Calculated properties

According to r²SCAN shifted to the HSE06 gap, Y3CrSe6 (Pnnm) has a long-wavelength index of refraction of 3.02, an electronic contribution to the dielectric constant of 9.15, a refractive index at 589 nm of 3.46, a long-wavelength birefringence of 0.082, a birefringence at 589 nm of 0.176 and an energy at which direct absorption first reaches 1 per micrometre of 1.47 eV.
At the r2SCAN level, Cs<sub>3</sub>Rb<sub>2</sub>UO<sub>6</sub> (cesium rubidium uranium oxide) (C2/m, no. 12) shows a U 6d PDOS at E<sub>F</sub> (states/eV/U atom) of 0.001, a U 5f PDOS at E<sub>F</sub> (states/eV/U atom) of 0.23 and an O 2p PDOS at E<sub>F</sub> (states/eV/O atom) of 0.39.
According to r2SCAN, SrIrPdGe2 (I-4m2) has an average Bader volume of Sr of 17.9 Å3, an average Bader volume of Ir of 23.1 Å3, an average Bader volume of Pd of 19.2 Å3 and an average Bader volume of Ge of 18.5 Å3.
According to r²SCAN+rVV10, CaCl<sub>2</sub>O<sub>2</sub>Pb<sub>2</sub> (C2/m, no. 12) has an in-plane electron mass of 0.43 m₀, an electron density-of-states effective mass of 0.87 m₀, a CB effective density of states at 300 K of 2e+19 per cm³, an energy separation to the next conduction band of 0.43 eV, a m<sub>h</sub> of 3.8 m₀ and an in-plane effective mass of holes of 8.8 m₀.
According to r2SCAN, Sr<sub>3</sub>ZnIn<sub>2</sub> intermetallic (Cmmm, no. 65) has a width of the hyperbolic region of 0.00 eV and an average interband dielectric loss factor ε″ over the 800–2500 nm band of 21.
According to r2SCAN, CaScMg<sub>4</sub> intermetallic (C2/m, no. 12) has a R(450 nm) of 61 %, a R(550 nm) of 66 %, a R(633 nm) of 64 % and a R(650 nm) of 63 %.
According to r²SCAN+rVV10, C<sub>12</sub>H<sub>14</sub>N<sub>2</sub>O<sub>3</sub>S (P-1, no. 2) has an elastic stiffness constant C<sub>11</sub> of 21.5 GPa, an elastic stiffness constant C<sub>12</sub> of 6.6 GPa, an elastic stiffness constant C<sub>13</sub> of 4.8 GPa, an elastic stiffness constant C<sub>22</sub> of 29.0 GPa, an elastic stiffness constant C<sub>23</sub> of 12.2 GPa and an elastic stiffness constant C<sub>33</sub> of 31.7 GPa.
At the r2SCAN level, Sr<sub>2</sub>Rh intermetallic (Fm-3m, no. 225) shows a bare Drude plasma energy of 3.24 eV, an energy of the lowest plasmon mode of 0.74 eV, an interband threshold energy E<sub>ib</sub> of 0.94 eV, a transparency bandwidth above the plasmon resonance of 0.20 eV, a Q<sub>LSP</sub> (−ε′/ε″) at 633 nm of 0.29 and an α<sub>s</sub> (opaque sample) of 50 %.
At the r²SCAN+rVV10 level, As<sub>3</sub>La<sub>8</sub>NTe<sub>4</sub> (R-3m, no. 166) shows a formation energy of -1.8 eV atom⁻¹.
At the HSE06 level, Pd3Bi2As2 (P21/c) shows a calculated band-gap energy of 0.0 eV.
At the r²SCAN+rVV10 level, TiPdSe2 (P2_1/c, No. 14) shows a Pd 4d PDOS at E<sub>F</sub> (states/eV/Pd atom) of 0.026, a Ti 3d PDOS at E<sub>F</sub> (states/eV/Ti atom) of 0.11 and a Se 4p PDOS at E<sub>F</sub> (states/eV/Se atom) of 0.015.
According to r2SCAN, F<sub>7</sub>H<sub>5</sub>K<sub>2</sub> (P2<sub>1</sub>/c, no. 14) has an electron band mass of 0.60 m₀.
At the r²SCAN+rVV10 level, Cs<sub>2</sub>MgCd<sub>2</sub>Se<sub>4</sub> (cesium magnesium cadmium selenide) (C2/m, no. 12) shows an average Bader volume of Cs of 36.9 Å3, an average Bader volume of Mg of 7.2 Å3, an average Bader volume of Cd of 20.2 Å3 and an average Bader volume of Se of 37.5 Å3.
At the r²SCAN+rVV10 level, Ag2AuTe2 (C2/m) shows an average Bader volume of Ag of 19.7 Å3, an average Bader volume of Au of 24.7 Å3 and an average Bader volume of Te of 28.1 Å3.
At the r2SCAN level, Rb<sub>3</sub>In<sub>3</sub>RhO<sub>8</sub> (rubidium indium rhodium oxide) (R-3m, no. 166) shows a hole effective mass in the ab plane of 3.9 m₀ and a hole eff. mass (c direction) of 11 m₀.
At the r²SCAN+U level, BaYMn<sub>2</sub>O<sub>5</sub> (barium yttrium manganese oxide) (P4/nmm, no. 129) shows a volume-normalized absorption cross section of a small nanosphere in water (400–700 nm) of 3.4 μm²/μm³ and a volume-normalized absorption cross section of a small nanosphere in water (700–1350 nm) of 10 μm²/μm³.
According to r2SCAN, ScHfGa2 (Amm2) has an ε′(633 nm) of 0.27 and an imaginary part of the dielectric function at 633 nm of 15.
According to r²SCAN+rVV10, Cl<sub>8</sub>CsGe<sub>2</sub>Sb (P-1, no. 2) has a number of electrons in occupied 5p states per Cs atom of 6.0, a mean energy of the filled cesium 5p states measured from the valence band edge of -6.96 eV, a number of electrons in occupied 4s states per Ge atom of 1.9, a mean energy of the filled germanium 4s states measured from the valence band edge of -5.75 eV, a number of electrons in occupied 4p states per Ge atom of 1.6 and a number of electrons in occupied 5s states per Sb atom of 2.0.
At the r2SCAN level, C<sub>3</sub>NO<sub>2</sub>Ti<sub>6</sub> (C2/m, no. 12) (remark: metallic, and in good metals electrons carry most of the heat) shows a bulk/shear modulus ratio of 1.47, a v<sub>l</sub> of 9.67 km/s, a transverse speed of sound of 5.77 km/s, an average sound velocity of 6.38 km/s, a characteristic Debye temperature Θ of 884 K and a glass limit of κ<sub>lat</sub> of 2.6 W/m·K.
According to r2SCAN, Na2Pb(BO3)2 (R-3) has a calculated min. direct gap of 2.90 eV and a calculated band gap including spin-orbit coupling of 2.17 eV.
At the r²SCAN+U level, CuMg<sub>2</sub>F<sub>6</sub> (copper magnesium fluoride) (P4<sub>2</sub>/mnm, no. 136) shows a maximum spin moment within an atomic sphere of 0.84 μB and a total energy of the lowest non-AM ordering minus that of the lowest AM ordering of -1.2 meV per magnetic atom.
At the r2SCAN level, Mg<sub>2</sub>AgAu<sub>4</sub>Zn intermetallic (P4/mmm, no. 123) shows a worst-axis ρ<sub>0λ</sub> of 11.9 ×10⁻¹⁶ Ω m².
According to r2SCAN, Sr<sub>3</sub>NiGa<sub>10</sub> intermetallic (Pmmm, no. 47) has a volume per atom of 21 Å³/atom.
According to r2SCAN, the 119Sn Mössbauer spectrum of Zr5Ga2Sn (I4/mcm) has a Sn isomer shift δ (vs. CaSnO<sub>3</sub> or SnO<sub>2</sub>) of 1.60 mm/s, an electric quadrupole splitting at the tin nucleus of -0.26 mm/s, a zz component of the Sn electric-field-gradient tensor in its principal axis system of 3.12 ×10²¹ V/m² and a η<sub>Q</sub>(Sn) of 0.00.